{"formula": "PtZn₂O₄", "sg": "Cm", "xc": "DFT-HSE06", "computed E_g [eV]": 3.02}